crystal	symmetry	theory	remark	highest zone-center phonon frequency [cm⁻¹]
AuNi7	Fm-3m	DFT (PBEsol)	without LO-TO splitting	310